First-principles data

Ni₄ZrHf₂Ge₂Si₂ [Immm] was studied in PBEsol+DMFT, where its largest lasting moment of a d shell in the paramagnet equals 0.045 μB, its largest instantaneous moment of a d shell equals 1.004 μB and its mass enhancement of the quasiparticles equals 1.157.
Within PBEsol+DMFT, L12 PtNi3 [Pm-3m] (+3% uniaxial strain along [110], other dimensions held) is found to have a largest lasting moment of a d shell in the paramagnet of 0.344 μB, a largest instantaneous moment of a d shell of 1.058 μB and a mass enhancement of the quasiparticles of 2.048.
Within PBEsol+DMFT, AuPdTi [I4mm] is found to have a largest lasting moment of a d shell in the paramagnet of 0.134 μB, a largest instantaneous moment of a d shell of 1.611 μB and a mass enhancement of the quasiparticles of 1.166.
AuNi [R-3m] was studied in PBEsol+DMFT, where its largest lasting moment of a d shell in the paramagnet equals 0.439 μB, its largest instantaneous moment of a d shell equals 1.016 μB and its mass enhancement of the quasiparticles equals 3.114.
Within PBEsol+DMFT, CrZn₂S₄ [Fmm2] is found to have a largest lasting moment of a d shell in the paramagnet of 2.069 μB and a largest instantaneous moment of a d shell of 2.525 μB.
MnTl₂F₄ [I4/mmm] was studied in PBEsol+DMFT, where its largest lasting moment of a d shell in the paramagnet equals 4.901 μB and its largest instantaneous moment of a d shell equals 4.910 μB.
CoMn₂Si [F-43m] (on the lattice of Mn2CoZn) was studied in PBEsol+DMFT, where its largest lasting moment of a d shell in the paramagnet equals 3.225 μB and its largest instantaneous moment of a d shell equals 3.453 μB.
Mn₂S₃ [R-3c] (at 3 GPa) was studied in PBEsol+DMFT, where its largest lasting moment of a d shell in the paramagnet equals 1.829 μB, its largest instantaneous moment of a d shell equals 2.509 μB and its mass enhancement of the quasiparticles equals 3.878.
Mn₂Zr [Fd-3m] was studied in PBEsol+DMFT, where its largest lasting moment of a d shell in the paramagnet equals 1.209 μB, its largest instantaneous moment of a d shell equals 2.398 μB and its mass enhancement of the quasiparticles equals 2.386.
Within PBEsol+DMFT, ordered Nb₃Mo₀.₂₅W₀.₇₅ [I4/mmm] (-0.5% biaxial strain in the (001) plane) is found to have a largest lasting moment of a d shell in the paramagnet of 0.144 μB, a largest instantaneous moment of a d shell of 1.764 μB and a mass enhancement of the quasiparticles of 1.089.
Pd₆MnZn [P4/mmm] was studied in PBEsol+DMFT, where its largest lasting moment of a d shell in the paramagnet equals 4.066 μB and its largest instantaneous moment of a d shell equals 4.150 μB.
CuPdLa₂O₆ [R-3] (+2% biaxial strain in the (0001) plane) was studied in PBEsol+DMFT, where its largest lasting moment of a d shell in the paramagnet equals 0.818 μB and its largest instantaneous moment of a d shell equals 1.120 μB.